Relaxed structures from a DFT study of these cases:
- bis(acetylacetonato)dioxomolybdenum adsorbed on a full inhibitor layer of acetic acid (bound by AcOH → C2H3O2* + ½ H2; 7.4 per nm²) on bare W(110)
- the reaction MoO2(acac)2 → C10H13MoO6* + H* (by C-H scission; MoO2(acac)2 = bis(acetylacetonato)dioxomolybdenum) at a full inhibitor layer of acetic acid (bound by AcOH → C2H3O2* + ½ H2; 7.4 per nm²) on bare W(110)
- the reaction MoO2(acac)2 → MoO(acac)2* + O* (MoO2(acac)2 = bis(acetylacetonato)dioxomolybdenum) at a full inhibitor layer of acetic acid (bound by AcOH → C2H3O2* + ½ H2; 7.4 per nm²) on bare W(110)
- the reaction [C2H3O2]* + MoO2(acac)2 → acac* + [C2H3O2]MoO2(acac)* (MoO2(acac)2 = bis(acetylacetonato)dioxomolybdenum) at a full inhibitor layer of acetic acid (bound by AcOH → C2H3O2* + ½ H2; 7.4 per nm²) on bare W(110)
- bis(acetylacetonato)dioxomolybdenum adsorbed on a full inhibitor layer of acetic acid (bound by AcOH → C2H3O2* + ½ H2; 7.4 per nm²), less one molecule per cell, on bare W(110)
- the reaction MoO2(acac)2 → MoO(acac)2* + O* (MoO2(acac)2 = bis(acetylacetonato)dioxomolybdenum) at a full inhibitor layer of acetic acid (bound by AcOH → C2H3O2* + ½ H2; 7.4 per nm²), less one molecule per cell, on bare W(110)
- the reaction MoO2(acac)2 → C10H13MoO6* + H* (by C-H scission; MoO2(acac)2 = bis(acetylacetonato)dioxomolybdenum) at a full inhibitor layer of acetic acid (bound by AcOH → C2H3O2* + ½ H2; 7.4 per nm²), less one molecule per cell, on bare W(110)
- the reaction [C2H3O2]* + MoO2(acac)2 → acac* + [C2H3O2]MoO2(acac)* (MoO2(acac)2 = bis(acetylacetonato)dioxomolybdenum) at a full inhibitor layer of acetic acid (bound by AcOH → C2H3O2* + ½ H2; 7.4 per nm²), less one molecule per cell, on bare W(110)

They can include metastable forms and reference structures, such as a clean host or a free molecule. Learned potentials proposed many of the starting structures, and made any amorphous part.

A slab (C30H44MoO26W84), relaxed in r2SCAN+rVV10 with the first 42 atoms held:
185
Lattice="12.9382 0 0 -5.9863 11.47 0 0 0 32.5" pbc="T T F"
W 3.862 0.273 6
W 11.586 0.819 6
W 6.373 1.365 6
W 1.159 1.912 6
W 8.883 2.458 6
W 3.669 3.004 6
W -1.545 3.55 6
W 6.179 4.096 6
W 0.965 4.643 6
W 8.69 5.189 6
W 3.476 5.735 6
W -1.738 6.281 6
W 5.986 6.827 6
W 0.772 7.374 6
W 8.497 7.92 6
W 3.283 8.466 6
W -1.931 9.012 6
W 5.793 9.558 6
W 0.579 10.104 6
W -4.635 10.651 6
W 3.09 11.197 6
W 0 0 8.235
W 7.724 0.546 8.235
W 2.51 1.092 8.235
W 10.235 1.639 8.235
W 5.021 2.185 8.235
W -0.193 2.731 8.235
W 7.531 3.277 8.235
W 2.317 3.823 8.235
W 10.042 4.37 8.235
W 4.828 4.916 8.235
W -0.386 5.462 8.235
W 7.338 6.008 8.235
W 2.124 6.554 8.235
W -3.09 7.101 8.235
W 4.635 7.647 8.235
W -0.579 8.193 8.235
W 7.145 8.739 8.235
W 1.931 9.285 8.235
W -3.283 9.832 8.235
W 4.441 10.378 8.235
W -0.772 10.924 8.235
W 5.97 6.806 10.44
W 3.856 0.276 10.476
W 11.596 0.816 10.473
W 6.377 1.367 10.483
W 1.157 1.919 10.479
W 8.889 2.457 10.461
W 3.671 3.008 10.457
W -1.549 3.551 10.461
W 6.18 4.088 10.468
W 0.97 4.641 10.467
W 8.684 5.19 10.458
W 3.477 5.734 10.469
W -1.735 6.288 10.46
W 0.772 7.372 10.477
W 8.493 7.92 10.46
W 3.277 8.465 10.459
W -1.93 9.019 10.455
W 5.801 9.56 10.466
W 0.577 10.112 10.463
W -4.62 10.67 10.468
W 3.095 11.194 10.452
W 7.14 8.712 12.542
W 12.898 0.034 12.719
W 7.748 0.543 12.68
W 2.543 1.104 12.685
W 10.223 1.653 12.664
W 5.019 2.208 12.692
W -0.175 2.737 12.68
W 7.515 3.289 12.676
W 2.321 3.852 12.699
W 10.039 4.359 12.659
W 4.811 4.935 12.689
W -0.41 5.479 12.664
W 7.354 6.013 12.66
W 2.111 6.555 12.681
W -3.105 7.107 12.662
W 4.684 7.656 12.656
W -0.593 8.196 12.681
W 1.954 9.27 12.658
W -3.251 9.83 12.716
W 4.439 10.359 12.686
W -0.747 10.908 12.668
H -5.006 10.043 13.545
O 2.521 0.839 14.744
O 10.245 1.915 14.731
O 0.038 2.893 14.741
O 7.301 3.224 14.743
O 2.102 3.721 14.748
O 10.008 4.125 14.726
O 4.906 5.251 14.748
O -0.453 5.692 14.717
O 7.577 6.205 14.72
O -3.266 6.933 14.718
O 4.815 7.475 14.729
O -0.647 7.909 14.748
O 1.979 9.054 14.716
O 4.578 10.525 14.714
O -0.508 10.989 14.714
O 7.538 0.353 14.755
O 5.235 2.397 14.755
O 2.165 6.838 14.764
O -3.12 10.11 14.783
O 6.592 11.46 14.817
C 10.136 3.023 15.338
C 4.927 6.371 15.347
C 8.645 6.524 15.339
C -0.617 6.786 15.338
C 2.142 7.968 15.344
C 0.541 11.328 15.338
C 6.247 2.869 15.353
C 1.077 3.288 15.354
C 5.53 11.054 15.374
C -3.276 11.218 15.376
C 6.216 3.02 16.838
C 10.163 3.022 16.829
C 1.085 3.24 16.844
C 5.116 6.393 16.825
C 8.65 6.457 16.816
C -0.749 6.723 16.821
C 2.335 8.062 16.822
C 0.543 11.126 16.817
C 5.325 11.183 16.837
C -3.27 11.254 16.861
H 10.374 0.243 17
H 6.127 6.059 17.049
H 3.186 8.72 17.012
H 0.141 10.136 17.029
H 6.457 4.051 17.089
H -1.354 5.86 17.091
H 3.2 0.696 17.211
H 0.83 2.234 17.182
H 9.364 2.381 17.206
H 11.106 2.596 17.173
H 5.236 2.765 17.234
H 2.061 3.525 17.229
H 0.324 3.922 17.231
H 10.042 4.028 17.22
H 8.248 5.501 17.152
H -3.298 6.617 17.227
H 8.002 7.254 17.196
H 5.018 7.398 17.224
H -1.195 7.632 17.215
H 1.545 11.234 17.228
H -4.305 11.265 17.215
H 12.136 0.214 17.336
H 5.853 0.37 17.289
H 6.98 2.389 17.293
H 4.42 5.706 17.309
H 0.233 6.577 17.274
H 2.512 7.087 17.267
H 1.462 8.522 17.282
H 5.227 10.187 17.269
H -2.798 10.367 17.276
O 7.249 9.043 17.624
H -1.168 8.732 19.154
Mo 7.364 9.376 19.316
O -5.631 11.077 19.395
H 7.004 4.541 19.524
O 7.135 7.095 19.489
O -3.685 9.026 19.471
H 2.752 9.241 19.612
O 5.324 9.2 19.609
C 6.227 6.453 20.066
C -1.552 8.354 20.091
C 4.587 8.3 20.155
C 6.511 5.008 20.377
C 4.974 6.999 20.431
C -2.873 8.467 20.389
C 3.199 8.764 20.486
H 5.62 4.446 20.652
H -0.862 7.949 20.818
H 2.561 7.952 20.83
H 4.254 6.35 20.91
H 7.221 4.975 21.208
O 7.364 8.989 21.338
H 3.261 9.527 21.265
C -3.435 8.043 21.643
C 8.231 8.317 22.052
H -2.77 7.531 22.324
H 6.837 7.25 23.255
C 7.719 7.882 23.39
H 8.469 7.338 23.961
H 7.395 8.755 23.961

A slab (C20H30O20W84), relaxed in r2SCAN+rVV10 with the first 42 atoms held:
154
Lattice="12.9382 0 0 -5.9863 11.47 0 0 0 25" pbc="T T F"
W 3.862 0.273 6
W 11.586 0.819 6
W 6.373 1.365 6
W 1.159 1.912 6
W 8.883 2.458 6
W 3.669 3.004 6
W -1.545 3.55 6
W 6.179 4.096 6
W 0.965 4.643 6
W 8.69 5.189 6
W 3.476 5.735 6
W -1.738 6.281 6
W 5.986 6.827 6
W 0.772 7.374 6
W 8.497 7.92 6
W 3.283 8.466 6
W -1.931 9.012 6
W 5.793 9.558 6
W 0.579 10.104 6
W -4.635 10.651 6
W 3.09 11.197 6
W 0 0 8.235
W 7.724 0.546 8.235
W 2.51 1.092 8.235
W 10.235 1.639 8.235
W 5.021 2.185 8.235
W -0.193 2.731 8.235
W 7.531 3.277 8.235
W 2.317 3.823 8.235
W 10.042 4.37 8.235
W 4.828 4.916 8.235
W -0.386 5.462 8.235
W 7.338 6.008 8.235
W 2.124 6.554 8.235
W -3.09 7.101 8.235
W 4.635 7.647 8.235
W -0.579 8.193 8.235
W 7.145 8.739 8.235
W 1.931 9.285 8.235
W -3.283 9.832 8.235
W 4.441 10.378 8.235
W -0.772 10.924 8.235
W 3.859 0.273 10.468
W 11.591 0.816 10.47
W 6.375 1.365 10.484
W 1.157 1.919 10.472
W 8.887 2.457 10.466
W 3.669 3.005 10.459
W -1.552 3.548 10.467
W 6.179 4.089 10.468
W 0.967 4.639 10.468
W 8.683 5.189 10.463
W 3.478 5.735 10.468
W -1.736 6.284 10.464
W 5.973 6.813 10.45
W 0.772 7.371 10.479
W 8.495 7.923 10.458
W 3.278 8.465 10.463
W -1.928 9.014 10.453
W 5.798 9.561 10.464
W 0.578 10.109 10.465
W -4.618 10.67 10.456
W 3.093 11.194 10.458
W 7.154 8.749 12.536
W 12.93 0 12.679
W 7.737 0.536 12.685
W 2.53 1.08 12.68
W 10.22 1.646 12.675
W 5.012 2.199 12.686
W -0.178 2.725 12.68
W 7.512 3.293 12.674
W 2.316 3.837 12.688
W 10.036 4.359 12.671
W 4.811 4.935 12.679
W -0.413 5.47 12.666
W 7.346 6.014 12.658
W 2.116 6.551 12.673
W -3.108 7.114 12.655
W 4.678 7.655 12.663
W -0.591 8.193 12.681
W 1.958 9.269 12.665
W -3.293 9.831 12.685
W 4.448 10.365 12.683
W -0.756 10.9 12.662
O 10.248 1.896 14.748
O 7.297 3.227 14.747
O 4.886 5.227 14.75
O -0.468 5.684 14.737
O -3.291 7.005 14.736
O 1.973 9.036 14.736
O -0.552 10.967 14.728
O 7.5 0.339 14.773
O 2.522 0.822 14.759
O 5.232 2.384 14.767
O 0.04 2.86 14.76
O 2.102 3.712 14.755
O 9.995 4.114 14.757
O 7.536 6.296 14.759
O 2.145 6.812 14.769
O 4.797 7.459 14.767
O -0.658 7.906 14.766
O -3.292 10.067 14.762
O 4.622 10.508 14.75
O 6.723 11.26 14.78
C 10.106 3.002 15.349
C 8.579 6.714 15.343
C -0.64 6.78 15.344
C 2.106 7.939 15.349
C 0.498 11.313 15.343
C 6.246 2.862 15.353
C 1.078 3.278 15.354
C 4.886 6.339 15.353
C 5.653 10.908 15.361
C -3.352 11.181 15.357
C 6.236 3.002 16.843
C 10.08 2.967 16.844
C 1.084 3.254 16.85
C 5.021 6.309 16.843
C -0.834 6.705 16.827
C 8.522 6.934 16.824
C 2.236 8.007 16.839
C 0.497 11.106 16.825
C 5.61 10.916 16.858
C -3.304 11.177 16.853
H -1.643 6.002 17.031
H 0.139 10.097 17.026
H 6.627 3.982 17.11
H 6.011 5.934 17.092
H 7.67 7.576 17.056
H 3.057 8.683 17.083
H 3.008 0.676 17.227
H 0.868 2.241 17.195
H 9.39 2.188 17.173
H 11.076 2.704 17.208
H 5.23 2.874 17.238
H 2.049 3.579 17.232
H 0.295 3.911 17.223
H -3.502 7.406 17.173
H -1.073 7.683 17.241
H 5.924 9.935 17.228
H -2.638 10.386 17.196
H -4.307 10.969 17.237
H 4.592 11.099 17.195
H 1.491 11.249 17.244
H 12.272 0.2 17.257
H 5.776 0.323 17.292
H 6.903 2.259 17.283
H 9.783 3.93 17.254
H 4.29 5.617 17.266
H 8.373 5.984 17.342
H 0.069 6.315 17.298
H 2.415 7.024 17.264
H 4.897 7.3 17.269
H 1.329 8.429 17.269

A slab (C30H44MoO26W84), relaxed in r2SCAN+rVV10 with the first 42 atoms held:
185
Lattice="12.9382 0 0 -5.9863 11.47 0 0 0 32.5" pbc="T T F"
W 3.862 0.273 6
W 11.586 0.819 6
W 6.373 1.365 6
W 1.159 1.912 6
W 8.883 2.458 6
W 3.669 3.004 6
W -1.545 3.55 6
W 6.179 4.096 6
W 0.965 4.643 6
W 8.69 5.189 6
W 3.476 5.735 6
W -1.738 6.281 6
W 5.986 6.827 6
W 0.772 7.374 6
W 8.497 7.92 6
W 3.283 8.466 6
W -1.931 9.012 6
W 5.793 9.558 6
W 0.579 10.104 6
W -4.635 10.651 6
W 3.09 11.197 6
W 0 0 8.235
W 7.724 0.546 8.235
W 2.51 1.092 8.235
W 10.235 1.639 8.235
W 5.021 2.185 8.235
W -0.193 2.731 8.235
W 7.531 3.277 8.235
W 2.317 3.823 8.235
W 10.042 4.37 8.235
W 4.828 4.916 8.235
W -0.386 5.462 8.235
W 7.338 6.008 8.235
W 2.124 6.554 8.235
W -3.09 7.101 8.235
W 4.635 7.647 8.235
W -0.579 8.193 8.235
W 7.145 8.739 8.235
W 1.931 9.285 8.235
W -3.283 9.832 8.235
W 4.441 10.378 8.235
W -0.772 10.924 8.235
W 5.967 6.807 10.442
W -1.919 9.025 10.442
W 3.863 0.289 10.47
W 11.602 0.812 10.475
W 6.374 1.365 10.486
W 1.163 1.908 10.498
W 8.892 2.455 10.458
W 3.669 3.005 10.466
W -1.547 3.546 10.459
W 6.179 4.089 10.463
W 0.97 4.637 10.468
W 8.684 5.191 10.452
W 3.472 5.735 10.47
W -1.732 6.283 10.454
W 0.77 7.376 10.476
W 8.49 7.909 10.456
W 3.276 8.467 10.465
W 5.801 9.563 10.477
W 0.574 10.114 10.467
W -4.611 10.665 10.473
W 3.095 11.194 10.456
W 7.533 3.296 12.649
W -3.104 7.093 12.626
W 7.117 8.692 12.569
W -3.263 9.848 12.615
W 7.738 0.543 12.68
W 10.222 1.648 12.659
W 5.026 2.202 12.698
W -0.198 2.73 12.67
W 2.298 3.854 12.701
W 10.039 4.364 12.663
W 4.807 4.934 12.673
W -0.416 5.494 12.655
W 7.345 6.014 12.658
W 2.097 6.561 12.68
W 4.671 7.649 12.663
W -0.612 8.215 12.679
W 1.942 9.272 12.665
W 4.438 10.366 12.683
W -0.787 10.903 12.696
W 12.905 0.021 12.782
W 2.557 1.135 12.753
O -4.873 9.922 13.796
O 10.196 1.906 14.73
O -0.054 2.947 14.729
O 7.386 3.263 14.708
O 10.011 4.128 14.739
O 4.885 5.218 14.746
O -0.487 5.716 14.714
O 7.536 6.294 14.745
O -3.322 7.079 14.704
O -0.678 7.931 14.746
O 1.955 9.044 14.73
O 4.541 10.498 14.746
O -0.546 10.989 14.748
O 12.471 0.114 14.826
O 7.509 0.345 14.755
O 2.417 0.848 14.762
O 5.327 2.435 14.76
O 1.985 3.84 14.774
O 2.133 6.826 14.759
O 4.78 7.447 14.757
C 6.34 2.928 15.336
C 10.086 3.013 15.334
C 4.884 6.331 15.35
C -0.664 6.809 15.334
C 8.562 6.764 15.329
C 2.092 7.951 15.348
C 0.925 3.455 15.351
C 5.484 11.06 15.383
C 0.525 11.304 15.35
C 2.593 0.701 16.013
H 3.389 2.677 16.151
O -3.814 11.148 16.628
C 3.333 1.772 16.744
C 10.032 2.975 16.828
C 6.356 3.131 16.819
C 0.789 3.591 16.834
C 5.026 6.31 16.837
C -0.865 6.744 16.81
C 8.497 7.018 16.799
C 2.231 8.01 16.835
C 0.584 11.041 16.817
H 4.341 1.394 16.899
C 5.417 11.049 16.869
H -0.153 4.093 17.048
H -1.658 6.022 17.013
H 7.662 7.691 17.005
H 0.114 10.079 17.016
H 9.215 2.32 17.135
H 7.08 3.907 17.059
H 5.993 5.877 17.087
H 3.063 8.675 17.075
H 10.958 2.544 17.213
H 5.369 3.398 17.185
H 9.886 3.972 17.24
H -3.528 7.485 17.154
H -1.136 7.715 17.216
H 5.664 10.038 17.201
H 1.614 11.065 17.17
H 4.405 11.283 17.203
H 12.131 0.261 17.3
H 6.668 2.212 17.317
H 0.753 2.599 17.293
H 1.621 4.15 17.255
H 4.256 5.67 17.272
H 8.314 6.085 17.338
H 0.041 6.371 17.29
H 2.404 7.021 17.25
H 4.961 7.312 17.25
H 1.332 8.437 17.276
H 5.967 0.291 17.372
H 2.899 1.93 17.728
O -2.178 9.378 18.093
Mo -3.329 10.496 18.619
O 7.822 9.684 18.751
O 4.264 0.329 19.085
H 4.925 9.01 19.17
O 1.669 0.769 19.36
H 6.274 7.89 19.439
C 6.833 9.947 19.534
H 0.062 2.895 19.702
C 5.842 8.842 19.747
H 6.535 1.404 19.772
H 5.293 2.646 19.785
C 0.528 0.827 19.96
C 6.626 11.209 20.11
C 4.589 0.693 20.256
C 5.651 1.757 20.309
C 0.161 2.172 20.517
O -3.394 9.982 20.638
H 5.718 11.348 20.683
H 5.551 8.78 20.797
H -0.771 2.149 21.079
H 0.967 2.533 21.161
H 5.929 2.023 21.326
C 4.089 0.174 21.46
C -2.795 10.584 21.59
H 4.494 0.587 22.373
H -2.832 9.007 23.016
C -3.126 10.056 22.956
H -4.209 10.091 23.093
H -2.637 10.614 23.751

A slab (C30H44MoO26W84), relaxed in r2SCAN+rVV10 with the first 42 atoms held:
185
Lattice="12.9382 0 0 -5.9863 11.47 0 0 0 32.5" pbc="T T F"
W 3.862 0.273 6
W 11.586 0.819 6
W 6.373 1.365 6
W 1.159 1.912 6
W 8.883 2.458 6
W 3.669 3.004 6
W -1.545 3.55 6
W 6.179 4.096 6
W 0.965 4.643 6
W 8.69 5.189 6
W 3.476 5.735 6
W -1.738 6.281 6
W 5.986 6.827 6
W 0.772 7.374 6
W 8.497 7.92 6
W 3.283 8.466 6
W -1.931 9.012 6
W 5.793 9.558 6
W 0.579 10.104 6
W -4.635 10.651 6
W 3.09 11.197 6
W 0 0 8.235
W 7.724 0.546 8.235
W 2.51 1.092 8.235
W 10.235 1.639 8.235
W 5.021 2.185 8.235
W -0.193 2.731 8.235
W 7.531 3.277 8.235
W 2.317 3.823 8.235
W 10.042 4.37 8.235
W 4.828 4.916 8.235
W -0.386 5.462 8.235
W 7.338 6.008 8.235
W 2.124 6.554 8.235
W -3.09 7.101 8.235
W 4.635 7.647 8.235
W -0.579 8.193 8.235
W 7.145 8.739 8.235
W 1.931 9.285 8.235
W -3.283 9.832 8.235
W 4.441 10.378 8.235
W -0.772 10.924 8.235
W 5.967 6.807 10.441
W -1.919 9.025 10.442
W 3.863 0.289 10.47
W 11.602 0.812 10.475
W 6.374 1.365 10.486
W 1.163 1.908 10.497
W 8.892 2.455 10.458
W 3.668 3.005 10.466
W -1.547 3.546 10.459
W 6.179 4.089 10.463
W 0.97 4.637 10.468
W 8.684 5.191 10.452
W 3.472 5.735 10.469
W -1.732 6.283 10.454
W 0.77 7.376 10.476
W 8.49 7.91 10.456
W 3.276 8.467 10.465
W 5.801 9.563 10.477
W 0.574 10.114 10.467
W -4.611 10.666 10.474
W 3.095 11.194 10.456
W 7.533 3.296 12.649
W -3.104 7.093 12.626
W 7.117 8.692 12.569
W -3.263 9.848 12.615
W 7.738 0.543 12.68
W 10.222 1.648 12.659
W 5.026 2.202 12.698
W -0.198 2.73 12.67
W 2.298 3.855 12.701
W 10.039 4.364 12.663
W 4.807 4.935 12.673
W -0.416 5.494 12.655
W 7.345 6.014 12.658
W 2.097 6.561 12.68
W 4.671 7.649 12.663
W -0.612 8.215 12.678
W 1.942 9.273 12.665
W 4.437 10.366 12.683
W -0.787 10.903 12.696
W 12.905 0.022 12.782
W 2.556 1.135 12.753
O -4.872 9.922 13.796
O 10.197 1.906 14.73
O -0.053 2.947 14.728
O 7.385 3.263 14.708
O 10.011 4.128 14.739
O 4.885 5.218 14.745
O -0.487 5.716 14.714
O 7.536 6.294 14.744
O -3.322 7.079 14.704
O -0.679 7.931 14.746
O 1.954 9.044 14.73
O 4.543 10.499 14.746
O -0.547 10.989 14.748
O 12.472 0.115 14.826
O 7.508 0.346 14.755
O 2.416 0.846 14.764
O 5.326 2.435 14.761
O 1.985 3.841 14.773
O 2.132 6.827 14.759
O 4.78 7.446 14.757
C 6.339 2.928 15.337
C 10.087 3.013 15.334
C 4.883 6.331 15.349
C -0.664 6.809 15.334
C 8.562 6.763 15.329
C 2.092 7.951 15.348
C 0.925 3.457 15.35
C 5.486 11.06 15.384
C 0.524 11.305 15.35
C 2.591 0.698 16.014
H 3.385 2.675 16.151
O -3.813 11.145 16.627
C 3.328 1.772 16.746
C 10.034 2.975 16.828
C 6.354 3.133 16.819
C 0.787 3.594 16.833
C 5.024 6.309 16.837
C -0.867 6.744 16.81
C 8.499 7.013 16.799
C 2.229 8.01 16.835
C 0.583 11.042 16.817
H 4.335 1.396 16.908
C 5.421 11.048 16.87
H -0.155 4.096 17.045
H -1.661 6.023 17.013
H 7.656 7.673 17.012
H 0.109 10.083 17.018
H 9.213 2.324 17.135
H 7.079 3.908 17.059
H 5.991 5.876 17.088
H 3.059 8.678 17.076
H 10.958 2.538 17.212
H 5.367 3.402 17.183
H 9.894 3.972 17.241
H 4.96 7.311 17.25
H -3.531 7.491 17.153
H -1.137 7.716 17.216
H 5.675 10.038 17.201
H 1.613 11.063 17.169
H 4.409 11.277 17.205
H 12.133 0.263 17.3
H 6.664 2.214 17.318
H 0.751 2.603 17.293
H 1.619 4.154 17.255
H 4.253 5.67 17.271
H 8.332 6.075 17.336
H 0.039 6.372 17.291
H 2.403 7.023 17.251
H 1.329 8.436 17.275
H 5.971 0.296 17.372
H 2.887 1.932 17.727
O -2.166 9.387 18.099
Mo -3.324 10.5 18.622
O 7.831 9.679 18.747
O 4.258 0.345 19.095
H 4.95 8.972 19.149
O 1.656 0.769 19.358
H 6.304 7.868 19.452
C 6.841 9.933 19.533
H 0.028 2.881 19.696
C 5.858 8.819 19.743
H 6.505 1.461 19.796
H 5.245 2.684 19.784
C 0.515 0.818 19.958
C 6.624 11.192 20.111
C 4.563 0.727 20.266
C 5.61 1.805 20.32
C 0.135 2.16 20.512
O -3.393 9.992 20.644
H 5.715 11.322 20.685
H 5.55 8.766 20.788
H -0.797 2.129 21.074
H 0.937 2.529 21.155
H 5.874 2.085 21.337
C 4.054 0.214 21.469
C -2.816 10.611 21.598
H 4.441 0.642 22.383
H -2.811 9.055 23.047
C -3.153 10.089 22.964
H -4.239 10.075 23.076
H -2.707 10.68 23.761
